| Crystal | Case | Theory | Remark | Nuclear quadrupole coupling constant C_Q of ¹⁷O [MHz] |
|---|---|---|---|---|
| amorphous InGaZnO4 generated with a cooling rate of 3 K/ps | O atom (bonded to 3 In and 1 Ga; 3.59 Å from the defect) at interstitial H (charge +1; as a hydroxyl; nearest metals Zn at 2.4 Å, In at 2.7 Å, Zn at 2.9 Å, Ga at 3.0 Å and Zn at 3.0 Å) | LAK on r2SCAN geometries | such values missed their lab check; a learned potential made the glass; includes a lasting rearrangement of the glass | -1.99 |